First-principles data

MS-B86bl predicts that L10 NiFe (P4/mmm) (remark: doubtful: it includes the strain energy of another functional's geometry) has a ΔE (vs. P42/mmc phase) of -19.65 meV per atom.

RPA@r²SCAN gives platinous sulfide (Fm-3m) a ΔE (vs. P42/mmc phase) of 514.8 meV per atom.